crystal, symmetry, case, functional, result
carbon dioxide, "Pbcn, #60", -2.25% biaxial (100) strain at constant perpendicular cell length, r²SCAN, calculated energy band gap 7.3 eV
VNb2WSe8 (vanadium niobium tungsten selenide), "Pmm2, #25", -, r2SCAN+D3(BJ), electronic density of states near the Fermi level (within about 0.4 eV) 0.311 states/eV per atom; largest local spin magnetic moment μ_spin 1.399 μB
Al2Cs2Se3S, "Pm, #6", -, TPSSh, "calculated direct gap Eg,dir 4.070 eV; median of the energy distribution of optical transitions 7.530 eV"
As2S2Se, "R3m, #160", +1% biaxial strain parallel to (0001), HLE17, average electron effective mass 0.22 m0